Computed values

Ag3AsSe3 in #161, (0001) in-plane biaxial strain of +2.25% by mBJ -> mean electron mass 0.25 electron masses